Simulation summary

## perovskite YGaO3 (space group Pnma), (010) surface, against: GaAs
band alignment (HSE06, as a correction to r2SCAN) results
remark: about 0.8 eV less on a face of like energy
valence-band discontinuity ΔEv seen by holes from GaAs (HSE06 hybrid functional): 2.46 eV